DFT results

At the r²SCAN+rVV10 level, a Cl atom (bonded to 4 Cu of the surface) of reacted SiHCl3 (split into Cl2HSi (on Cu) and Cl (on Cu)) on clean Cu(100) surface (coverage = 0.99/nm2) (remark: other products may be lower) shows a minimum Cl–Cu bond distance to the substrate of 2.40 Å, a longest Cl–Cu bond length to the surface of 2.52 Å and a z − z(top heavy atom of the adsorbate-free surface) of 1.7 Å.